When defect complex of an indium vacancy and an added hydrogen atom near the a-HfO₂/a-In₃GaZn₂O₈ heterointerface (3.2 Å into the a-In₃GaZn₂O₈ from interface 1) is calculated with HSE06 (remark: one site in one model; shallow levels aren't counted; includes a wider rearrangement of the stack), the stable charge state q at E_F = E_V (amorphous In₃GaZn₂O₈) is 2 e and the stable charge state at the CBM of amorphous In₃GaZn₂O₈ is -2 e.